Calculated properties

Within r²SCAN, rutile NbO2 (space group P42/mnm) is found to have a lattice constant a of 4.943 Å, a lattice constant c of 2.891 Å, a density of 5.873 g/cm³ and a mean distance to the nearest neighbour of 2.005 Å. Experimentally, it has a = 4.84, c = 2.99 Å (rutile type, powder) and a density of 5.9 g/cm³ (rutile type).

Within MACE-MPA-0+D3(BJ) (machine-learned potential), ordered W0.5Mo0.5S2 (space group R3m) ((0001) in-plane biaxial strain of -1.2%) is found to have an energy relative to the unstrained cell of 5.848 meV/atom and a mean in-plane stress, positive in tension of -4.557 GPa.

InAlN2 (space group P3m1) (-0.75% biaxial strain in the (0001) plane) was studied in DFT-LDA (remark: doubtful), where its mean electronic relative permittivity equals 6.074.

NbO4Sb (space group Cmmm) (under 12 GPa pressure) was studied in HSEsol, where its calculated smallest direct gap equals 0.472 eV. Experiment gives NbO4Sb (Pna21) at ambient pressure a band gap of 3.12 eV (powder).